DFT results

Task: estimate the r2SCAN result for interstitial H near the interface of SiO2 on the polar faces of GaN (2.2 Å into the GaN from interface 2, the N face, (000-1), of GaN against SiO2, bonded to 1 N at charge +1, bonded to 3 Ga at charge -1) (remark: one site in one model; one charge is only metastable; the same calculation in HSE06 missed its lab check).
Answer: ε(+1/0) − E_VBM, GaN 3.69 eV and ε(+1/-1) − E_VBM, GaN 2.43 eV

Q: What does r2SCAN give for interstitial hydrogen close to the interface between Al₂O₃ and GaN(0001) (Ga-face (0001) GaN against a-Al₂O₃, interface 1, 0.6 Å into the amorphous side, neighbours 1 O (charge +1) or 1 Al (charge -1)) (remark: one site in one model; a metastable level in HSE06; its depth differs with its charge; the same calculation in HSE06 missed its lab check)?
A: The ε(0/-1) − E_VBM, GaN is 0.64 eV.